Task: estimate the PET-OMat-S (machine-learned potential) result for a neutral V_Ge center in orthorhombic Si4C3Ge in Pmn21 (32-atom supercell, referenced to the pure elements).
Answer: defect formation energy 0.66 eV

Q: What does HSE06 give for a neutral F_i center in monoclinic Ga7P3As2Sb2 in Cm (42-atom supercell, referenced to the pure elements) (remark: doubtful: it includes the strain energy of another functional's geometry)?
A: The defect formation energy is -2.07 eV.

Q: What does rev-vdW-DF2 give for a 2D sheet of trigonal Mg2Al2S3Te2 in P-3m1 (1-layer slab)?
A: The electron affinity is 2.97 eV.

Task: estimate the r²SCAN+D3(BJ) result for a Re_Ta center in orthorhombic CsB2TaO6 in Pmn21 (sublattice concentration 1/4) (remark: doubtful: it includes the strain energy of another functional's geometry).
Answer: substitution energy 6.12 eV

Q: What does HSEsol give for orthorhombic CuCoNiS4 in Imma?
A: The density of states within about 0.4 eV of the Fermi level is 0.138 states/eV per atom.

Q: What does SevenNet-l3i5 (machine-learned potential) give for orthorhombic InAl3As2Sb2 in Cmm2?
A: The shear modulus (Hill average) is 21.57 GPa, the Young's modulus (Hill average) is 57.24 GPa, the Poisson's ratio (Hill average) is 0.327 and the Vickers hardness (empirical estimate) is 3.257 GPa.

Q: What does PBEsol give for a (010)-oriented surface of monoclinic MgCd2Zn2S5 in Cm (5.9 Å thick film)?
A: The ionization energy is 5.99 eV.

Q: What does EAM (force field) give for a (110)-oriented surface of orthorhombic WAg in Cmme (10.3 Å thick film)?
A: The surface energy is 1.81 J/m2.

Q: What does r2SCAN give for the (010) surface of Sc2Au6In in C2/m (15.0 Å film)?
A: The surface energy is 1.07 J/m2.

Q: What does r²SCANh give for a F_O center (site 7 of 8) in triclinic SiO2 in P1 (sublattice concentration 1/16) (remark: doubtful)?
A: The theoretical widest gap near the Fermi level is 3.275 eV.
In experiments on undoped SiO2 (amorphous, fused silica), the band gap is 8.9 eV.

Task: estimate the HSE06 result for a neutral V_Sr center (next to 6 As, 3 Cu and 3 Fe) in trigonal Sr3Cu2Fe2As4 in P-3m1 (33-site supercell).
Answer: density of states within about 0.4 eV of the Fermi level 0.177 states/eV per atom, spin polarisation near the Fermi level 32.56 %, net spin moment of the cell 22.88 μB and largest spin moment on one atom 3.529 μB

Q: What does PBEsol give for a Cd_Mn center in tetragonal VMn2Al5 in I4/mmm (sublattice concentration 1/8)?
A: The density of states within about 0.4 eV of the Fermi level is 0.544 states/eV per atom, the spin polarisation near the Fermi level is -21.40 % and the largest spin moment on one atom is 2.281 μB.